Q: What does r2SCAN ΔSCF give for an O atom (neighbours Ga at 1.87 Å (which has 3 O), In at 2.11 Å (4 O), In at 2.22 Å (4 O); 2.26 Å from the defect) at an O vacancy holding one H (charge +1; as H on metal; the missing O was bonded to 1 In, 1 Ga and 1 Zn; nearest metals Ga at 1.6 Å, Zn at 2.1 Å, In at 2.5 Å, Zn at 3.0 Å and In at 3.6 Å) in low-density a-InGaZnO<sub>4</sub> (ρ = 5.24 g/cm³) (remark: not checked against measurements; a learned potential made the glass; without the cell's charged background, about 0.2 eV higher per unit of positive charge)?
A: The O 1s core-level binding energy shift relative to the O average in the defect-free film is 0.25 eV.

Q: What does r2SCAN+SOC give for ScNiSn (Pnma) (geometry optimized at the r²SCAN level, axis convention b < a < c)?
A: The average Fermi velocity is 4.66 ×10⁵ m/s.

Task: estimate the r²SCAN result for the Σ89 (850)[001] symmetric tilt grain boundary in fcc Al (remark: not checked against measurements).
Answer: Griffith work of fracture to the crystal's plain, relaxed surfaces 1.69 J m-2 and bulk work of separation W<sub>sep</sub> for the same planes as the GB 2.32 J m-2

Q: What does rev-vdW-DF2 give for N in place of one Si atom 0.3 Å below the Si-terminated C49-TiSi2(021) surface (axes a < c < b, N relaxes off the site) (remark: this method missed its lab check on pure metals; the real surface would probably be partly covered by its own adatoms)?
A: The substitutional impurity formation energy (μ_N set by gaseous NH<sub>3</sub> minus 3/2 H<sub>2</sub>, μ_Si by bulk solid Si) is 0.45 eV and the seg. energy (ref. like site at depth 5.1 Å, negative favors this site) is -2.28 eV.

Task: estimate the r2SCAN+rVV10//rev-vdW-DF2 result for the surface reaction O<sub>2</sub>(ad) → 2 O(ad) on Ru(0001) with coadsorbed cyclopentadienyl at 1.9 nm⁻² (simulation cell of 1.59 nm² in the surface plane) (remark: the same calculation in rev-vdW-DF2 missed its lab check on clean surfaces' barriers; the saddle is mainly another motion than the bond's breaking).
Answer: reverse barrier height, E<sub>b</sub>,rev, from products at infinite separation on the surface 4.10 eV

Task: estimate the RPBE//rev-vdW-DF2 result for the CH<sub>2</sub>NH<sub>2</sub> adsorbate on the Si termination of hexagonal MoSi<sub>2</sub>(10-11) (remark: the same calculation in rev-vdW-DF2 missed its lab check; the surface itself rearranges).
Answer: reaction energy to form it from the gases CH<sub>4</sub>, NH<sub>3</sub> and H<sub>2</sub> 1.14 eV

Task: estimate the PBEsol result for the band of the antisymmetric C-H stretch of CH3 bonded to Si (2 modes per cell) at the reacting site after the step O-H* + SiMe2(NMe2)2 → O-SiMe(NMe2)2* + CH4 on α-cristobalite SiO2(101) with 4.9 single silanols per nm² (1.6 nm² cell) (remark: not checked against measurements; the product may have lower forms).
Answer: IR intensity per cell from the dynamic dipole normal to the surface 2.0 km/mol

Q: What does r2SCAN ΔSCF on r2SCAN+rVV10 geometries give for a surface Zr atom (bonded to 6 O, and to O of the adsorbate; 1.3 Å below the adsorbate-free surface's top heavy atom) beside the adsorbed product of the step O-Zr(C5H5)(NMe2)2* + H2O → O-Zr(C5H5)(NMe2)(OH)* + HNMe2 (earlier: ZrCp(NMe2)3 binds at O-H and loses NMe2 as HNMe2) on monoclinic ZrO<sub>2</sub>(-111) hydroxylated to 4.5 bridged OH groups/nm² (at a coverage of 0.75/nm²) (remark: its lab check passed, but had no case like this; the product may have lower forms; less sure for a transition metal in a compound)?
A: The ΔE<sub>B</sub>(Zr 3d5/2) relative to the substrate line is 0.28 eV, the Zr 3d5/2 core-level shift excluding final-state screening, relative to the same line of the substrate is 0.18 eV and the Zr 3d5/2 core-level shift from the substrate line (final-state part only) is 0.10 eV.

Q: What does PBE0-D3(BJ)//ωB97X-D3(BJ) give for gaseous GeMe3Cl (name: chlorotrimethylgermane) (remark: not checked against measurements)?
A: The ionisation energy (vertical) is 9.98 eV and the IP_ad is 9.38 eV.

Q: What does transition-state theory on r2SCAN+rVV10 give for the reaction [C5H7O2]* + Hf(NMe2)4 → NMe2* + [C5H7O2]Hf(NMe2)3* (Hf(NMe2)4 = tetrakis(dimethylamido)hafnium) at a full inhibitor layer of acetylacetone (enol) (bound by Hacac + OH* → C5H7O2* + H2O; 3.3 per nm²) on amorphous HfO<sub>2</sub> with 6.7×10¹⁴ OH/cm² (lateral cell area 1.19 nm², under 10 Pa of gas) (remark: not checked against measurements; from a constrained structure, not a true saddle; one patch of a glass that a learned potential made; with estimated vibrations)?
A: The Arrhenius activation energy for reaction from the adsorbed state (250 °C) is 1.95 eV, the log10 of the pre-exponential factor for the reaction from the adsorbed state in s⁻¹ at 250 °C is 8.7, the log k (base 10, k in s⁻¹) for the surface reaction from the adsorbed state at 250 °C is -10.1 and the log10 γ (γ = reaction probability per collision) at 250 °C is -23.1.

Task: estimate the PBEsol result for silicon (Fd-3m) ([100] tensile test under a steady hydrostatic tensile preload of 2 GPa, otherwise free to deform, stress and strain zeroed after preloading).
Answer: tensile Cauchy stress σ at a strain of 15% 18.5 GPa, tensile Cauchy stress σ at a strain of 17.5% 20.9 GPa, tensile Cauchy stress σ at a strain of 20% 22.9 GPa, tensile Cauchy stress σ at a strain of 22.5% 24.1 GPa, tensile Cauchy stress σ at a strain of 25% 24.8 GPa and tensile Cauchy stress σ at a strain of 27.5% 24.4 GPa

Q: What does r2SCAN+SOC give for PtSbSe (P2<sub>1</sub>3) (at the r2SCAN equilibrium geometry)?
A: The G/A (ballistic) across (001) is 0.343 ×10¹⁵ S/m², the G/A (ballistic) across (110) is 0.330 ×10¹⁵ S/m² and the G/A (ballistic) across (111) is 0.335 ×10¹⁵ S/m².

Task: estimate the B2GP-PLYP-D3(BJ)//ωB97X-D3(BJ) result for gaseous Mo(dmae)2⁺ (quartet, cation of: bis(2-dimethylaminoethoxo)molybdenum) (remark: the doublet is spin-contaminated, so the true gap may differ much).
Answer: E<sub>el</sub>(doublet) − E<sub>el</sub>(quartet) 0.58 eV

Q: What does r2SCAN-D4//ωB97X-D3(BJ) give for the gas-phase ion-pair formation e⁻ + SiMe3(dmp) → SiMe2(dmp)⁺ + CH3⁻ + e⁻ (dmp: 3-dimethylaminopropyl) (remark: not checked against measurements)?
A: The thermodynamic threshold energy at 0 K is 7.48 eV.

Task: estimate the HSE06 at r2SCAN's lattice result for a complex of Hf incorporated on the In sublattice and interstitial O in c-indium(III) oxide (charge +1, C1 symmetry, local vibrational mode: the 2nd highest of 2, an asymmetric Hf-O-In stretch) (remark: its lab check passed, but had no case like this; may lie within the host's longitudinal optical band).
Answer: harm. freq. 664 cm^-1

Task: estimate the LAK on r2SCAN geometries result for P-4m2 Si<sub>3</sub>Ge with 0.694% of the Si atoms replaced by P (2.5×10²⁰ cm⁻³) (ordered alloy, periodic array of neutral dopants, site beside 4 Si, at the undoped r2SCAN lattice, site symmetry -42m, no spin-orbit coupling) (remark: not checked against measurements; another form is close in energy, and other methods may prefer it).
Answer: cell volume times rms matrix element of the dopant potential between conduction states separated by 0.38 Å⁻¹ and lying 0.18 eV from the band edge 6 eV Å³